Sr3BiAs (P21/c) was studied in HSE06, where its calculated band gap equals 0.8 eV.

KCr(C2O4)2·2H2O (C2/m) was studied in r2SCAN+U, where its shear modulus equals 12.1 GPa, its E equals 30.6 GPa, its Poisson's ratio ν equals 0.27, its density equals 2.15 g cm⁻³, its bulk modulus of elasticity equals 19.1 GPa and its universal elastic anisotropy index equals 1.9.

HfTi3Mn4 (P4/mmm, #123) was studied in r²SCAN, where its calculated band gap equals 0.0 eV.

Ba2Pt6SnP (C2/m) was studied in r²SCAN, where its shortest Pt–P bond length equals 2.34 Å, its shortest Pt–Sn bond length equals 2.67 Å and its shortest Ba–Pt bond length equals 3.20 Å.

Hf2WCr3 (R-3m, #166) was studied in r²SCAN, where its mean Hf Bader volume equals 14.3 Å^3, its mean W Bader volume equals 21.8 Å^3 and its mean Cr Bader volume equals 14.6 Å^3.

The 193Ir nuclear gamma resonance (NGR) spectrum of Lu2Ir3Si5 (Ibam, #72) was studied in r²SCAN, where its mean isomer shift δ with respect to metallic iridium equals 0.67 mm/s.

Mg5GaSn4 (P4/mmm, #123) was studied in r²SCAN, where its cell volume per atom equals 22 Å³/atom.

C20H14F4O4 (P-1, #2) was studied in r2SCAN with spin–orbit coupling, where its hole-band spin splitting equals 0.00 meV, its valence-band linear Rashba/Dresselhaus spin-splitting coefficient equals 0.00 eV Å, its conduction band spin-splitting energy equals 0.00 meV and its conduction-band spin-splitting constant α equals 0.00 eV Å.

HgAsP (R3m, #160) was studied in r²SCAN, where its electronic band gap at the r2SCAN level without SOC equals 0.58 eV.

Within r²SCAN, LaGdZn6Si3 (P-6, #174) is found to have a La 5d projected DOS at the Fermi level (states/eV per La atom) of 0.25, a La 4f projected DOS at the Fermi level (states/eV per La atom) of 0.041, a Gd 5d projected DOS at the Fermi level (states/eV per Gd atom) of 0.31, a Gd 4f projected DOS at the Fermi level (states/eV per Gd atom) of 0.024, a Zn 3d projected DOS at the Fermi level (states/eV per Zn atom) of 0.004 and a Si 3p projected DOS at the Fermi level (states/eV per Si atom) of 0.062.

Within r²SCAN, Zr10Si3Sb3 (P-62m) is found to have a Zr 4d projected DOS at the Fermi level (states/eV per Zr atom) of 0.77, a Si 3p projected DOS at the Fermi level (states/eV per Si atom) of 0.080, a Sb 5s projected DOS at the Fermi level (states/eV per Sb atom) of 0.012 and a Sb 5p projected DOS at the Fermi level (states/eV per Sb atom) of 0.060.

Mg2In8Al (P4/mmm) was studied in r²SCAN, where its real part of the dielectric function at 633 nm equals -39 and its dielectric loss factor ε″ at 633 nm wavelength equals 20.

Within HSE06, Rb2CuCr4O14·2H2O (P-1, #2) is found to have a largest absolute integrated magnetization in any Cu atomic sphere of 0.78 μ_B.

Within r²SCAN, FeCoAlGe (F-43m, #216) is found to have a 4s orbital population per Ge atom (occupied states) of 1.2, a normalized first moment of the occupied Ge 4s projected density of states about E_F of -10.43 eV, a 4p orbital population per Ge atom (occupied states) of 2.9 and a normalized first moment of the occupied Ge 4p projected density of states about E_F of -5.23 eV.

Within r²SCAN, V2Co3Al (Cmmm) is found to have a cell volume per atom of 12 Å³/atom.

Ca2MgPtAl3Ge2 (Amm2, #38) was studied in r²SCAN, where its mean Ca Bader volume equals 13.1 Å^3, its mean Mg Bader volume equals 6.5 Å^3, its mean Pt Bader volume equals 39.1 Å^3, its mean Al Bader volume equals 11.0 Å^3 and its mean Ge Bader volume equals 34.2 Å^3.